Simulation summary

Compound & Symmetry & System & Functional & Result & measured \\
\hline
B35 FeGe & - & Re substituting for Ge (site 2 of 2), 1 in every 18 substituted & PBEsol & lattice constant a 4.891 Å; lattice constant c 3.996 Å; mean distance from the doped site to its 6 nearest neighbours 2.495 Å; change in volume per atom 0.256 % & - \\
monoclinic IrBiSe (iridium bismuth selenide) & No. 14 & - & r2SCAN & lattice constant a 6.582 Å; lattice constant b 6.345 Å; lattice constant c 6.598 Å; density 11.98 g/cm³; mean distance to the nearest neighbour 2.581 Å; β of the conventional cell 104.9 ° & IrBiSe (pyrite type, P213): density 12.82 g/cm³ (298 K, ordered, X-ray density) \\